Formula, Symmetry, System, Functional, Remark, Result
ScNbSi, "I4/mmm, tetragonal", "(100) facet, 5.7 Å film", HISS, -, density of states within about 0.2 eV of the Fermi level 0.567 states/eV per atom
RbC₂O₂, "P1̄, triclinic", "As(C), 1 in 12", HSE12, -, calculated widest gap near the Fermi level 2.101 eV; calculated gap between filled and empty levels 1.821 eV; net spin moment of the cell 1 μB; largest spin moment on one atom 0.184 μB
Ir₂Rh, "I4₁/amd, tetragonal", "(001) facet, 5.7 Å film", optB86b-vdW, doubtful: it includes the strain energy of another functional's geometry, surface energy 3.13 J/m2
Ge6SSe4Te, P1, "As substituting for Te, 1 in 4", HSE06, doubtful: it relaxed to a cell whose proportions differ from the given one's by over 8%, calculated widest gap near the Fermi level 0.319 eV; calculated gap between filled and empty levels 0.000 eV
SrSiAs₂, "I4̄2d, tetragonal", "(110) facet, 5.0 Å film", N12-SX, -, calculated band gap 1.80 eV
CuSnZnMnSe₄, "C2, monoclinic", -, PBEsol, -, lattice constant a 8.151 Å; lattice constant b 11.56 Å; lattice constant c 5.768 Å; density 5.338 g/cm³; mean distance to the nearest neighbour 2.447 Å; mean distance from Cu to its 4 nearest neighbours 2.388 Å
YHOSe, "P2₁/m, monoclinic", "(100) facet, 15.4 Å film", HSE06, -, calculated smallest direct gap 3.638 eV
As2Se3, P-3m1, "sheet, 2 layers", LDA, -, mean electron mass 0.09 m_e
2H-CuAlO2, P63/mmc, "Ti substituting for Al, 1 in 18", r2SCAN, -, net spin moment of the cell 1 μB; largest spin moment on one atom 0.731 μB
Cs₂NbCl₄I₂, "I4/mmm, tetragonal", "(100) facet, 3.9 Å film", r2SCAN+SOC, -, work function 4.17 eV
TiNb₂Pt, "P4₂/mmc, tetragonal", "Hf(Ti), 1 in 8", r2SCAN, -, lattice constant a 5.141 Å; lattice constant c 5.139 Å; mean distance from the doped site to its 14 nearest neighbours 3.015 Å; change in volume per atom 0.786 %
Ti2BrI5, Amm2, "Se substituting for I (site 2 of 3), 1 in 20", r2SCAN+D3(BJ)-ATM, doubtful: it includes the strain energy of another functional's geometry, substitution energy 0.21 eV